Compound; Symmetry; System; Functional; Result
NaCuSe; F-43m, cubic; -; DFT-HSE06; heat of formation -0.60 eV per atom
BaSrS4; C2; gap: HSE06, wavelength: 589, thickness: 500; an independent-particle absorption spectrum (r²SCAN+rVV10, shifted to HSE06's gap); "calculated optical absorption edge minus bandgap 0.35 eV; spread of the absorption onset energy E_onset between polarisations 0.25 eV; absorption coefficient at 589 nm 0.00 per μm; theoretical maximum solar cell efficiency for a film 500 nm thick 5.3 %; refractive index at a wavelength of 589 nm 2.31; Δn at 589 nm 0.513"